Calculated properties

r2SCAN gives KCuBeCl4 in I-4, No. 82 a ΔEf of -1.53 eV per atom.
r2SCAN+rVV10 gives Ge2TeSe in R3m a ΔEf of -0.14 eV per atom.
r2SCAN predicts that LiAlMo2O8 (lithium aluminum molybdate) in P-3m1, No. 164 has a ΔEf of -2.38 eV per atom.
r2SCAN gives NaCd4As3 in P4/mmm, No. 123 a ΔEf of -0.23 eV per atom.
r2SCAN gives Co3RhN in Pm-3m a ΔEf of 0.06 eV per atom.
PBEsol predicts that NaMo2S4 in R-3m, No. 166 has a ΔEf of -0.73 eV per atom.
r2SCAN predicts that Ti2NbAl in Cmcm, No. 63 has a ΔEf of -0.30 eV per atom.
r2SCAN+rVV10 gives Na2RuONBr5 in Pnma, No. 62 a ΔEf of -0.93 eV per atom.
r2SCAN+rVV10 predicts that PdCl3 (palladium trichloride) in Immm, No. 71 has a ΔEf of -0.62 eV per atom.
HSE06 gives LiGeBO4 in I-4, No. 82 a ΔEf of -2.18 eV per atom.
r2SCAN gives Pt4SiH2 in I4/mmm a ΔEf of -0.25 eV per atom.
HSE06 predicts that monoclinic Ba2BiTaO6 has a ΔEf of -2.58 eV per atom.